Simulation summary

| crystal | space group | theory | result |
|---|---|---|---|
| LaSbS₃ | Pnma | DFT-r2SCAN | field gradient Vzz (La) -8.34 ×10²¹ V/m²; field gradient's asymmetry (La) 0.29; quadrupole coupling size (La) 41.6 MHz; highest NQR line (La) 8.83 MHz; field gradient Vzz (Sb) -24.7 ×10²¹ V/m²; field gradient's asymmetry (Sb) 0.11 |
| GdKFr₂I₆ | Fm3̄m | r2SCAN+rVV10 | field gradient Vzz (Fr) 0.00 ×10²¹ V/m²; field gradient Vzz (K) 0.00 ×10²¹ V/m²; field gradient Vzz (Gd) 0.00 ×10²¹ V/m²; field gradient Vzz (I) 9.17 ×10²¹ V/m²; field gradient's asymmetry (I) 0.00; quadrupole coupling size (I) 153 MHz |
| Ni₃Cs₂Te₄ | Fmmm | r2SCAN+rVV10 | field gradient Vzz (Cs) 5.52 ×10²¹ V/m²; field gradient's asymmetry (Cs) 0.90; quadrupole coupling size (Cs) 0.458 MHz; highest NQR line (Cs) 0.089 MHz; field gradient Vzz (Te) -3.04 ×10²¹ V/m²; field gradient's asymmetry (Te) 0.42 |
| SnCuPt₂ | I4/mmm | DFT-r2SCAN | field gradient Vzz (Cu) -3.67 ×10²¹ V/m²; field gradient's asymmetry (Cu) 0.00; quadrupole coupling size (Cu) 19.5 MHz; highest NQR line (Cu) 9.76 MHz; field gradient Vzz (Sn) -5.43 ×10²¹ V/m²; field gradient's asymmetry (Sn) 0.00 |
| ZnBaOTe | Cmcm | r2SCAN+rVV10 | field gradient Vzz (Ba) 7.74 ×10²¹ V/m²; field gradient's asymmetry (Ba) 0.50; quadrupole coupling size (Ba) 44.2 MHz; highest NQR line (Ba) 23.0 MHz; field gradient Vzz (Zn) 1.93 ×10²¹ V/m²; field gradient's asymmetry (Zn) 0.66 |
| GaRhCa₂ | P2₁/m | DFT-r2SCAN | field gradient Vzz (Rh) 3.92 ×10²¹ V/m²; field gradient's asymmetry (Rh) 0.76; field gradient Vzz (Ga) 10.7 ×10²¹ V/m²; field gradient's asymmetry (Ga) 0.26; quadrupole coupling size (Ga) 44.4 MHz; highest NQR line (Ga) 22.5 MHz |
| Sn₂Ag₂Mg₂Ca | R3̄m | DFT-r2SCAN | field gradient Vzz (Ca) 0.13 ×10²¹ V/m²; field gradient's asymmetry (Ca) 0.00; quadrupole coupling size (Ca) 0.124 MHz; highest NQR line (Ca) 0.027 MHz; field gradient Vzz (Mg) 0.33 ×10²¹ V/m²; field gradient's asymmetry (Mg) 0.00 |
| CoCs₂Se₂ | Ibam | r2SCAN+rVV10 | field gradient Vzz (Cs) -5.17 ×10²¹ V/m²; field gradient's asymmetry (Cs) 0.44; quadrupole coupling size (Cs) 0.428 MHz; highest NQR line (Cs) 0.090 MHz; field gradient Vzz (Co) -2.04 ×10²¹ V/m²; field gradient's asymmetry (Co) 0.68 |
| FeEr₂C₄ | Ibam | DFT-r2SCAN | field gradient Vzz (Fe) -7.77 ×10²¹ V/m²; field gradient's asymmetry (Fe) 0.38 |
| SnGaAu₃ | C2/m | DFT-r2SCAN | field gradient Vzz (Ga) 5.04 ×10²¹ V/m²; field gradient's asymmetry (Ga) 0.77; quadrupole coupling size (Ga) 20.8 MHz; highest NQR line (Ga) 11.4 MHz; field gradient Vzz (Sn) -8.73 ×10²¹ V/m²; field gradient's asymmetry (Sn) 0.42 |
| GaAgOS | P2₁/c | DFT-r2SCAN | field gradient Vzz (Ag) 13.1 ×10²¹ V/m²; field gradient's asymmetry (Ag) 0.71; field gradient Vzz (Ga) 7.37 ×10²¹ V/m²; field gradient's asymmetry (Ga) 0.75; quadrupole coupling size (Ga) 30.5 MHz; highest NQR line (Ga) 16.6 MHz |
| CaC2 | C2/m | DFT-r2SCAN | field gradient Vzz (Ca) -3.82 ×10²¹ V/m²; field gradient's asymmetry (Ca) 0.01; quadrupole coupling size (Ca) 3.77 MHz; highest NQR line (Ca) 0.808 MHz; field gradient Vzz (C) -7.13 ×10²¹ V/m²; field gradient's asymmetry (C) 0.00 |
| KSrHgI5 | C2/c | r2SCAN+rVV10 | field gradient Vzz (K) 1.45 ×10²¹ V/m²; field gradient's asymmetry (K) 0.25; quadrupole coupling size (K) 2.11 MHz; highest NQR line (K) 1.07 MHz; field gradient Vzz (Sr) -4.14 ×10²¹ V/m²; field gradient's asymmetry (Sr) 0.26 |
| Pt₆TiSc₅ | Immm | DFT-r2SCAN | field gradient Vzz (Ti) -0.70 ×10²¹ V/m²; field gradient's asymmetry (Ti) 0.75; quadrupole coupling size (Ti) 4.16 MHz; highest NQR line (Ti) 0.838 MHz |
| RhYbF₆ | Fm3̄m | DFT-r2SCAN | field gradient Vzz (Rh) 0.86 ×10²¹ V/m²; field gradient's asymmetry (Rh) 0.00; field gradient Vzz (F) 15.9 ×10²¹ V/m²; field gradient's asymmetry (F) 0.03 |
| AgPd₅P | P4/mmm | DFT-r2SCAN | field gradient Vzz (Ag) 0.66 ×10²¹ V/m²; field gradient's asymmetry (Ag) 0.00; field gradient Vzz (P) 0.46 ×10²¹ V/m²; field gradient's asymmetry (P) 0.00 |
| Remeika phase Sn₁₃Co₄Nd₃ | Pm3̄n | DFT-r2SCAN | field gradient Vzz (Co) 1.59 ×10²¹ V/m²; field gradient's asymmetry (Co) 0.00; quadrupole coupling size (Co) 16.1 MHz; highest NQR line (Co) 3.46 MHz |
| CsRb2BAs2 | C2/c | r2SCAN+rVV10 | field gradient Vzz (Cs) -5.09 ×10²¹ V/m²; field gradient's asymmetry (Cs) 0.95; quadrupole coupling size (Cs) 0.422 MHz; highest NQR line (Cs) 0.082 MHz; field gradient Vzz (Rb) 2.98 ×10²¹ V/m²; field gradient's asymmetry (Rb) 0.29 |
| Al₂Pt₄ScY | P6̄m2 | DFT-r2SCAN | field gradient Vzz (Y) -5.37 ×10²¹ V/m²; field gradient's asymmetry (Y) 0.00; field gradient Vzz (Sc) -2.08 ×10²¹ V/m²; field gradient's asymmetry (Sc) 0.00; quadrupole coupling size (Sc) 11.1 MHz; highest NQR line (Sc) 2.37 MHz |
| Sr2Au3In | Fmmm | DFT-r2SCAN | field gradient Vzz (In) 21.1 ×10²¹ V/m²; field gradient's asymmetry (In) 0.12; quadrupole coupling size (In) 393 MHz; highest NQR line (In) 65.5 MHz |
| YSc2SiC | P4/mmm | DFT-r2SCAN | field gradient Vzz (Si) 1.90 ×10²¹ V/m²; field gradient's asymmetry (Si) 0.00; field gradient Vzz (C) 0.19 ×10²¹ V/m²; field gradient's asymmetry (C) 0.00 |
| La2RhIn | Pnma | DFT-r2SCAN | field gradient Vzz (In) 7.21 ×10²¹ V/m²; field gradient's asymmetry (In) 0.32; quadrupole coupling size (In) 135 MHz; highest NQR line (In) 22.3 MHz |
| Al₃CuY₃Ge₂ | P6̄2m | DFT-r2SCAN | field gradient Vzz (Y) 2.04 ×10²¹ V/m²; field gradient's asymmetry (Y) 0.16; field gradient Vzz (Cu) -1.51 ×10²¹ V/m²; field gradient's asymmetry (Cu) 0.00; quadrupole coupling size (Cu) 8.01 MHz; highest NQR line (Cu) 4.01 MHz |
| TiIn₃Y₃S₈ | R3̄m | r2SCAN+rVV10 | field gradient Vzz (Y) 3.09 ×10²¹ V/m²; field gradient's asymmetry (Y) 0.36; field gradient Vzz (In) -3.66 ×10²¹ V/m²; field gradient's asymmetry (In) 0.15; quadrupole coupling size (In) 68.4 MHz; highest NQR line (In) 11.4 MHz |
| C₁₄H₈Br₂S₂ | C2/c | r2SCAN+rVV10 | field gradient Vzz (S) -23.5 ×10²¹ V/m²; field gradient's asymmetry (S) 0.77; quadrupole coupling size (S) 39.4 MHz; highest NQR line (S) 21.5 MHz; field gradient Vzz (Br) 73.7 ×10²¹ V/m²; field gradient's asymmetry (Br) 0.08 |
| GaZnIrSr | R3m | DFT-r2SCAN | field gradient Vzz (Sr) -8.81 ×10²¹ V/m²; field gradient's asymmetry (Sr) 0.00; quadrupole coupling size (Sr) 65.0 MHz; highest NQR line (Sr) 10.8 MHz; field gradient Vzz (Zn) 9.91 ×10²¹ V/m²; field gradient's asymmetry (Zn) 0.00 |
| Ga₄Pt₃ScLa₂ | P4̄m2 | DFT-r2SCAN | field gradient Vzz (La) 10.6 ×10²¹ V/m²; field gradient's asymmetry (La) 0.60; quadrupole coupling size (La) 52.7 MHz; highest NQR line (La) 10.9 MHz; field gradient Vzz (Sc) 0.88 ×10²¹ V/m²; field gradient's asymmetry (Sc) 0.00 |
| Al₆VHf | P4/mmm | DFT-r2SCAN | field gradient Vzz (Hf) -7.76 ×10²¹ V/m²; field gradient's asymmetry (Hf) 0.00; quadrupole coupling size (Hf) 633 MHz; highest NQR line (Hf) 136 MHz; field gradient Vzz (V) -4.81 ×10²¹ V/m²; field gradient's asymmetry (V) 0.00 |
| ThCr2Si2-type Co₂TlS₂ | - | DFT-r2SCAN | field gradient Vzz (S) -0.53 ×10²¹ V/m²; field gradient's asymmetry (S) 0.00; quadrupole coupling size (S) 0.894 MHz; highest NQR line (S) 0.447 MHz |
| NaK₂RbCl₄ | Cmcm | r2SCAN+rVV10 | field gradient Vzz (Rb) -1.84 ×10²¹ V/m²; field gradient's asymmetry (Rb) 0.24; quadrupole coupling size (Rb) 5.95 MHz; highest NQR line (Rb) 3.00 MHz; field gradient Vzz (K) 0.89 ×10²¹ V/m²; field gradient's asymmetry (K) 0.23 |
| PdLi | P6̄m2 | DFT-r2SCAN | field gradient Vzz (Li) -0.21 ×10²¹ V/m²; field gradient's asymmetry (Li) 0.00; quadrupole coupling size (Li) 0.207 MHz; highest NQR line (Li) 0.104 MHz; field gradient Vzz (Pd) 11.8 ×10²¹ V/m²; field gradient's asymmetry (Pd) 0.00 |
| BaGa2Al2 | I4/mmm | DFT-r2SCAN | field gradient Vzz (Ba) 4.99 ×10²¹ V/m²; field gradient's asymmetry (Ba) 0.00; quadrupole coupling size (Ba) 28.5 MHz; highest NQR line (Ba) 14.2 MHz; field gradient Vzz (Ga) 1.42 ×10²¹ V/m²; field gradient's asymmetry (Ga) 0.00 |